monoclinic ZrO2, defect pair of Sr incorporated on the Zr sublattice and the O vacancy, most stable configuration of each charge state; HSE06 hybrid DFT (remark: the supercell may bias an open shell's anisotropy; not checked against measurements); lowest principal value of the elastic dipole (positive if it expands the crystal) (charge -1, Fermi level at the valence band top) 5.1 eV; middle principal value of the elastic dipole (positive if it expands the crystal) (charge -1, Fermi level at the valence band top) 10.4 eV; highest principal value of the elastic dipole (positive if it expands the crystal) (charge -1, Fermi level at the valence band top) 17.3 eV
Al(Me-amd)I2* → Al(Me-amd)I* + I* on the Al/Ir-terminated IrAl(110) surface, Me-amd: N,N'-dimethylacetamidinate; harmonic transition-state theory on optB88-vdW//rev-vdW-DF2 (remark: the same calculation in rev-vdW-DF2 missed its lab check on barriers; an adsorbate has partly split; the barrier may be too low, as DFT didn't follow the whole path); log10 of the forward rate constant in s⁻¹ (200 °C) 11.8; log10 of the forward rate constant in s⁻¹ (300 °C) 11.9; log10 of the forward rate constant in s⁻¹ (400 °C) 12.1
zinc-blende ZnS (F-43m), P incorporated on the S sublattice, charge -1, Td symmetry, local vibrational mode: the 2nd highest of 2, mostly of atoms other than the defect's P, in a phonon gap; r2SCAN meta-GGA (remark: its lab check passed, but had no case like this); harmonic wavenumber 230 cm-1; harmonic wavenumber (64-site cell, one k-point) 231 cm-1
α-Al2O3 (R-3c), As incorporated on the O sublattice, neutral spin-1/2 defects at 1×10²⁰ cm⁻³, direction-averaged; HSE06 (partly with r2SCAN force constants) + T-matrix and Boltzmann transport (remark: the same calculation in r2SCAN missed its lab check; leaves out scattering by the defect's spin or reorientation); lattice thermal conductivity at 300 K (free paths limited by boundaries to 20 nm) 9.78 W/(m K); lattice thermal conductivity at 300 K (free paths limited by boundaries to 100 nm) 14.4 W/(m K); lattice thermal conductivity at 300 K (free paths limited by boundaries to 1000 nm) 20.4 W/(m K)
supported Ag_5 cluster on bare RuO2(110), most stable cluster geometry obtained, surface reaction not included; r2SCAN+rVV10 (remark: this method missed its lab check; the slab's magnetism may be an artefact); binding energy per atom against isolated adatoms (positive if bound) 0.84 eV; energy to detach one atom as an isolated adatom 1.03 eV; energy per atom relative to the bulk metal 0.62 eV; binding energy per atom against free atoms (positive if bound) 2.55 eV; energy to split into adsorbed clusters of 3 and 2 atoms 0.86 eV
H3PO4-mediated aqueous cleavage of the Si-O bond, deposited-SiO2 cluster model Si(OH)3-OCH3, associative pathway, 3 additional explicit waters, etchant concentration 1 mol/L; ωB97M-V/SMD//B3LYP-D4 (remark: this method missed its lab check; in ωB97M-V/SMD it lies below a neighboring minimum, so is no barrier from that side); Gibbs energy of the first transition state relative to the separated reactants (Si-O forms, 25 °C) 50.6 kJ/mol; Gibbs energy of the third transition state relative to the separated reactants (Si-O breaks, 25 °C) 47.8 kJ/mol
gaseous NiCl2(cod), name: dichloro(1,5-cyclooctadiene)nickel; G0W0@ωB97X-D3(BJ)//ωB97X-D3(BJ) (remark: not checked against measurements); binding energy of occupied level 43 (counted from the highest, with levels of like energy grouped) 27.1 eV
polar orthorhombic ZrO2 (space group 29) with cation-site La at 6.25% and compensating O vacancies on 1.56% of the O sublattice, -2% biaxially strained (001) film, disorder represented by a single Zr30La2O63 SQS, concerted polarization flip along the tetragonal pathway; r2SCAN+rVV10 (remark: not checked against measurements; the tetragonal structure is distorted; the reversed state isn't stable); barrier to reach the tetragonal phase 36.6 meV per formula unit